We ran r2SCAN+rVV10 on one adsorbed Ru atom on an Cu(100) substrate (unreacted with the surface) (remark: this method missed its lab check) and found that its binding energy relative to the free atom (positive = bound) is 3.85 eV. When an isolated Ru adatom on F-terminated Si(100)-(2×1) (one F per dimer atom) (reactive adsorption included) is calculated with rev-vdW-DF2 (remark: the same calculation in r2SCAN+rVV10 missed its lab check; an atom lies within the surface; it reacts with the surface, and a lower structure may well be missing), the binding energy relative to the free atom (positive = bound) is 5.37 eV. When one adsorbed W atom on an Ag(111) substrate (unreacted with the surface) is calculated with r2SCAN+rVV10 (remark: this method missed its lab check), the binding energy relative to the free atom (positive = bound) is 2.35 eV. When one adsorbed Cu atom on an Mo(110) substrate (unreacted with the surface) is calculated with RPBE (remark: the same calculation in r2SCAN+rVV10 missed its lab check), the binding energy relative to the free atom (positive = bound) is 2.95 eV. When a single Ag atom adsorbed on the bare Ta-terminated θ-TaN(0001) surface (unreacted with the surface) is calculated with DFT-PBEsol (remark: the same calculation in r2SCAN+rVV10 missed its lab check), the binding energy relative to the free atom (positive = bound) is 3.40 eV. We ran DFT-PBEsol on a single Rh adatom on bare Si0.5Ge0.5(100), with buckled dimers (p(2×2)) (reactive adsorption included) (remark: the same calculation in r2SCAN+rVV10 missed its lab check; an atom lies within the surface; it reacts with the surface, and a lower structure may well be missing) and found that its binding energy relative to the free atom (positive = bound) is 6.41 eV. When a single Al adatom on Rh(111) (unreacted with the surface) is calculated with DFT-PBEsol (remark: the same calculation in r2SCAN+rVV10 missed its lab check), the binding energy relative to the free atom (positive = bound) is 4.75 eV. When one adsorbed W atom on an Ru(0001) substrate (unreacted with the surface) is calculated with RPBE (remark: the same calculation in r2SCAN+rVV10 missed its lab check), the binding energy relative to the free atom (positive = bound) is 6.31 eV.